Calculated properties

Crystal, Space group, Case, Method, Remark, Result, experimental value
anorpiment (As2S3), P-1, at 1 GPa, PBEsol+D3(BJ), doubtful: it relaxed to a cell whose proportions differ from the given one's by over 8%, hole eff. mass (directional harmonic avg.) 0.888 m0, -
Fe3In intermetallic, P63/mmc, spins parallel, rMS-RPBEl, -, theoretical E_gap 0.00 eV, -
potassium thorium selenide (K4ThSe4), C2/m, -, DFT-LDA, doubtful, hole eff. mass (directional harmonic avg.) 1.357 m0, -
As2Te3, R-3c, on the lattice of Sb2Te3, DFT-LDA, -, theoretical smallest direct gap 0.339 eV, "unstrained As2Te3 (monoclinic, C2/m): band gap 1.0 eV (0 K)"
MgHg2STe2, I-4m2, -0.5% biaxial strain in the (110) plane, r2SCAN meta-GGA, -, atomic volume 31.5 Å3/atom, -
BiLa6SbO6, Cm, -, HSE06 hybrid DFT, -, theoretical E_gap 1.16 eV, -
Ti3VC2N2, R-3m, on the lattice of Ti3TaC2N2, N12, -, density of electronic states g(E) within roughly 0.2 eV on either side of the Fermi level 0.452 states/eV per atom, -
BiCdO2F, P21/m, -, vdW-DF2, -, E_f -1.69 eV atom⁻¹, -
ordered Rb1.5Na0.5AgBi, Pm, -, DFT (PBEsol), -, v_t (polycrystal) 1.115 km/s; elastic Debye temperature θ_D 113.0 K, -
Rh6FeCuGa8 intermetallic, I4/mmm, -, MACE-MPA-0 (machine-learned potential), -, E_f -0.53 eV atom⁻¹, -
Bi3La6PTe2, C2/m, -, DFT-LDA, -, density of electronic states g(E) within roughly 0.4 eV on either side of the Fermi level 0.346 states/eV per atom, -
InB2N3, P-6m2, -, r2SCAN+rVV10, -, density 4.313 g/cm^3; average nearest-neighbor distance 1.764 Å; lattice constant a 2.600 Å; c-axis length 23.47 Å; average nearest-neighbor distance at the 3-coordinate In site 2.290 Å, -
CuAgSbO3, Pc, on the lattice of CuAgBiO3, r2SCAN meta-GGA, -, B_0 42 GPa, -
ordered Ge0.5Sn0.25Si0.25O2, Pmmm, -, r2SCAN meta-GGA, -, hole eff. mass (directional harmonic avg.) 1.480 m0; Hill shear modulus 139.6 GPa; polycrystalline Young's modulus (Hill) 353.7 GPa; Voigt-Reuss-Hill Poisson ratio ν_VRH 0.267; polycrystalline longitudinal sound velocity 8.543 km/s, -
tantalum platinum sulfide (TaPtS4), P2/m, -, HSE03, -, density of electronic states g(E) within roughly 0.2 eV on either side of the Fermi level 0.466 states/eV per atom, -
Co5Pd intermetallic, P-3m1, -, r2SCAN meta-GGA, -, atomic volume 11.6 Å3/atom, -